Simulation summary

crystal; case; functional; result
gas-phase ReF₆ + AlCl₃ ligand-exchange product complex before dissociation into ReClF₅ and AlCl₂F; spin-1/2 state; ωB97X-D3(BJ); "aluminum–fluorine distance for the bond that the reaction forms 1.66 Å; Al-F Mayer bond order (bond formed by the reaction) 1.06"
the reactant complex of the gas-phase ligand exchange Mo(CH3)2F4 + Al(CH3)3 → Mo(CH3)3F3 + Al(CH3)2F; singlet; ωB97X-D3(BJ); "aluminum–fluorine distance for the bond that the reaction forms 1.94 Å; Al-F Mayer bond order (bond formed by the reaction) 0.32"
gas-phase formation of PtH₃F₃ and AlH₂F from PtH₂F₄ and AlH₃ via ligand exchange; -; ωB97X-D3(BJ); "length of the newly formed Al–F bond in the second product 1.66 Å; BO_Mayer(Al–F) of the new bond in product 2 1.08; net charge on Al in the second product from Hirshfeld population analysis 0.61 e"